Calculated properties

When the ThO₂(110)/TiN(001) interface is calculated with r2SCAN+rVV10 (remark: this method failed a lab check: a work of adhesion's change between two substrates), the work of separation (WoS) is 1.15 J/m², the work of adhesion (limited to the metal's work of cohesion) is 1.15 J/m² and the angle of contact is 111 degrees.
When the BeO(101̄0)/TiN(001) interface is calculated with r2SCAN+rVV10, the interlayer distance at the interface is 2.15 angstrom.
When cubic NbRh₃(111) grown on monoclinic ZrO₂(110) is calculated with r2SCAN+rVV10 (remark: this method failed a lab check: work of separation), the work of interfacial separation is 1.97 J/m².
We ran HSE06 with r2SCAN's spin-orbit shift on a bilayer with MoO₃ on top of MoSe₂ (remark: unreliable, as it has next to no gap) and found that its calculated bandgap of the bottom layer is 1.795 eV and its calculated bandgap of the top layer is 3.037 eV.
We ran r2SCAN+rVV10 on HfO₂(110) [Pca2₁] grown on monoclinic Cu₂SiS₃(010) and found that its work of interfacial separation is 1.70 J/m², its closest atomic contact across the interface is 1.66 angstrom and its interface dipole is -2.54 eV.
We ran r2SCAN meta-GGA on NbAl₃/β-Ga₂O₃(2̄01) and found that its specific interfacial energy is -2.43 J/m².
When P-6m2 MoP(10-10) on F-43m InAs(110) is calculated with r2SCAN+rVV10, the closest atomic contact across the interface is 2.36 angstrom and the interface dipole is 0.92 eV.
We ran r2SCAN meta-GGA on a solid solution of arsenic in ruthenium and found that its stacking-fault energy slope is -46.273 mJ/m² per at.%, its SFE of the solute-free matrix is 702.062 mJ/m² and its volume increase per atom of solute in solid solution is 1.249 Å3.
When crystalline Ti3AlC4 on amorphous Al2O3 with 2 O/nm² between them is calculated with r2SCAN with HSE06 band edges (remark: a learned potential made the glass; doubtful), the EF − Ev at the interface is 4.797 eV.
We ran dielectric-dependent PBE0 on amorphous Ho2O3 on monolayer WSe2 (remark: a learned potential made the glass; this method failed its lab check; 4f levels left out) and found that its calculated energy gap of the insulator is 5.244 eV.
We ran r2SCAN meta-GGA on a crystalline Au₃Pd/amorphous HfO₂ gate stack, with 7 O/nm² at the interface (remark: a learned potential made the glass) and found that its vacuum work function of the separated metal slab is 6.437 eV and its unrelaxed Wad is 2.390 J/m².
When amorphous Ti0.9Nb0.1O1.25N0.53 on GaN is calculated with r2SCAN with hybrid band edges (remark: a learned potential made the glass; this method failed a lab check: barrier for electrons), the electron barrier height is 0.13 eV.